Calculated properties

crystal	case	theory	remark	result
m-HfO2	Tc on the Hf site, net spin 3 μB at charge 0 and 2 μB at charge -1	HISS	the host also self-traps holes; such values missed their lab check	emission width at 0 K (hole capture at charge -1) 0.56 eV
diamond cubic Si	Cd interstitial defect, net spin 1 μB at charge +1 and 0 μB at charge 0, in a metastable form at charge 0	HISS	one charge is never the lowest (negative U); such values missed their lab check	emission width at 0 K (electron capture at charge +1) 0.04 eV; emission width at 0 K (hole capture at charge 0) 0.04 eV
4H-SiC	Mn on the Si site, on the quasi-cubic site of Si, net spin 3 μB at charge 0 and 4 μB at charge -1	r²SCAN	such values missed their lab check	emission width at 0 K (electron capture at charge 0) 0.40 eV
beta-Si3N4	Rh on the Si site, net spin 0 μB at charge -3 and 1 μB at charge -4	HISS	one charge is never the lowest (negative U); the spin is unsure; an unsure charge correction; such values missed their lab check	emission width at 0 K (hole capture at charge -4) 0.55 eV